Calculated properties

PtS2, isolated sheet by PBE+D3(BJ) => calculated band-gap energy 1.82 eV
CuI, sheet, two layers, turned 180°, I over I by HSE03 => calculated band-gap energy 2.88 eV